Al₂Hg₂Sr in I4/mmm, No. 139
functional: MS-PBEl
density of states within about 0.2 eV of the Fermi level: 0.339 states/eV per atom

Cu₂MnS₃SiTe in Cm, No. 8
functional: PET-OMat-S (machine-learned potential)
remark: not the ground state; without LO-TO splitting
highest zone-center phonon: 456 cm⁻¹